First-principles data

According to B3LYP-D4/C-PCM, the first intermediate in the aqueous cleavage of the Si-N bond of Si(OH)-NH at a corner of the cage Si4(NH)6, whose other corners bear H (a cluster model of silicon nitride) by water (helped by H3PO4) (3 further explicit waters, etchant at 1 mol/L, associative path; at this point: adduct) has a distance between the central Si and the leaving N of 1.759 angstrom.
At the DFT-HSE06 level, substitutional P on the In site in zinc-blende indium antimonide (F-43m) (remark: an unsure finite-size correction; a charge may not be stable; a lower state may be missing; spin-orbit coupling matters here, and is left out; this method missed its lab check) shows a (+2/+1) charge transition level above the VBM of 0.14 eV and a (+2/+1) charge transition level below the CBM of 0.22 eV.
At the optB88-vdW//r²SCAN+rVV10 level, the reaction [C4H10O3P]H* + MoO2Cl2 → [C4H10O3P]MoOCl2(OH)* at a full inhibitor layer of butylphosphonic acid (bound by BuPO3H2 → PC4H10O3* + ½ H2; 5.7 per nm²) on bare Ru(0001) (1.57 nm² cell) (remark: not checked against measurements; an inhibitor lifts off the surface, over an unknown barrier; an unconfirmed saddle; its electronic state is in doubt; the reference layer relaxed to a lower form) shows a transition-state energy relative to the separated reactants of 0.33 eV.
According to ωB97M-V//ωB97X-D3(BJ), the vapor-phase conversion of PtCl2(CO) into Pt(SiH2Cl)Cl3(CO) via SiH2Cl2 oxidative addition (remark: this method missed its lab check on transition metals' reaction enthalpies; a species has a lower, rearranged form) has an enthalpy of reaction at 298 K of -26.0 kJ mol⁻¹, a ΔGr at 1 bar and 100 °C of 38.5 kJ mol⁻¹, a ΔGr at 1 bar and 200 °C of 56.3 kJ mol⁻¹, a ΔGr at 1 bar and 300 °C of 74.0 kJ mol⁻¹ and a ΔGr at 1 bar and 400 °C of 91.5 kJ mol⁻¹.
At the CCSD(T)//ωB97X-D3(BJ) level, the gas-phase dissociative ionization e⁻ + AlMe(OH2) → AlMe⁺ + H2O + 2 e⁻ (remark: not checked against measurements) shows a 0 K thermochemical limit for the reaction of 8.12 eV.
At the harmonic transition-state theory on rev-vdW-DF2 level, the reaction AlH2(Cp)* → AlH(Cp)* + H* on Al/Co-terminated CoAl(110) (remark: this method missed its lab check on barriers) shows a log10(kf/s⁻¹) at 200 °C of 12.9, a log10(kf/s⁻¹) at 300 °C of 13.0, a log10(kf/s⁻¹) at 400 °C of 13.0, a log10 of the backward rate constant in site⁻¹ s⁻¹ at 300 °C and unit coverages of 12.0 and a base-10 logarithm of the reactive sticking coefficient at 300 °C of 0.0.
According to r²SCAN+rVV10, polar orthorhombic (Pca21) Hf0.5Zr0.5O2 with Ga on 12.5% of the cation sites and compensating vacancies on 3.12% of the O sites (stress-free, one quasi-random Hf14Zr14Ga4O62 cell, uniform polarization reversal with oxygen crossing the cation planes, through Pbcm) (remark: includes an atom's hop to another site) has an average anion displacement relative to the cations of 0.812 angstrom and a path-averaged effective charge of an anion of -2.01 e.
According to RPBE, S at the Σ19 (331)[1-10] symmetric tilt grain boundary in fcc Cu (one solute atom per 1.11 nm²) (remark: only its sign in r2SCAN was checked against measurements) has a Rice-Wang change in cleavage work per impurity atom (negative when embrittling), impurity at its minimum-energy site on either cleaved surface of -1.61 eV.
According to RPBE//PBE0-D3(BJ), the gas-phase reaction WO2Cl2 → WO2Cl + Cl has a reaction enthalpy at 298 K of 426.9 kJ mol⁻¹.
According to transition-state theory on r²SCAN+rVV10, the reaction [C5H7O2]* + Mo(NMe2)4 → NMe2* + [C5H7O2]Mo(NMe2)3* (Mo(NMe2)4 = tetrakis(dimethylamido)molybdenum) at a full inhibitor layer of acetylacetone (enol) (bound by Hacac → C5H7O2* + ½ H2; 2.7 per nm²), less one molecule per cell, on bare W(110) (1.48 nm² cell, gas at 10 Pa) (remark: not checked against measurements; from a constrained structure, not a true saddle; with estimated vibrations) has a log10 of the net turnover frequency in s⁻¹ at 150 °C, neglecting competing reactions of -23.0, a log10 of the net turnover frequency in s⁻¹ at 250 °C, neglecting competing reactions of -19.8 and a log10 of the net turnover frequency in s⁻¹ at 350 °C, neglecting competing reactions of -17.6.
According to optB88-vdW//rev-vdW-DF2, H2O* -> OH* + H* on δ-Ni2Si(100) with Ni termination, in the b < a < c setting (remark: the same calculation in rev-vdW-DF2 missed its lab check) has an activation energy from the adsorbed reactant of 0.99 eV and an apparent activation energy relative to the gas-phase reactant of 0.33 eV.
At the DFT-r2SCAN level, WRh3 (P63/mmc) (r2SCAN structure) shows a ρ₀λ product along a (constant mean free path approximation) of 11.6 ×10⁻¹⁶ Ω m², a ρ₀λ product along c (constant mean free path approximation) of 8.25 ×10⁻¹⁶ Ω m² and a ρ×λ figure of merit (constant mean free path, from the isotropic average of the conductivity tensor) of 10.2 ×10⁻¹⁶ Ω m².
At the r²SCAN+rVV10 level, one Sc atom on defect-free freestanding single-layer 1T-TiS2 (at its adsorption site) shows a Bader effective charge of Sc, positive for electron loss of 1.73 e, a shortest Sc–S distance d_min of 2.32 angstrom and a shortest Sc–Ti distance d_min of 3.39 angstrom.
At the DFT-r2SCAN level, an O atom (bonded to 2 Ga and 1 Zn at 1.83 to 1.97 Å) in Ga-Zn-O in the amorphous phase (Ga:Zn at. ratio 1:5) (non-defective cell, melt-quench realization 2) (remark: such values missed their lab check; a learned potential made the glass) shows a ¹⁷O QCC (C_Q) of 5.32 MHz and an electric-field-gradient (EFG) asymmetry η of 0.73.
According to r²SCAN+rVV10, substitutional Mo on the In site in zinc-blende indium phosphide (F-43m) (remark: this charge state isn't settled) has a Bader charge of the Mo atom in charge state 0 of 0.97 e.
At the DFT-r2SCAN level, an In atom (with a share of the trapped electrons; neighbours O at 2.08, 2.13 and 2.29 Å; nearest metal In at 3.08 Å; 1.74 Å from the defect) at an O vacancy (charge 0; the missing O was bonded to 2 In and 1 Ga; nearest metals In at 1.7 Å, In at 2.1 Å, Ga at 2.4 Å, Ga at 3.1 Å and Ga at 3.4 Å) in amorphous InGaZnO4 (cooled at 270 K/ps) (remark: a learned potential made the glass; the structure isn't a minimum in HSE06) shows a number of s electrons gained within the atom's sphere on introducing the defect of 0.17.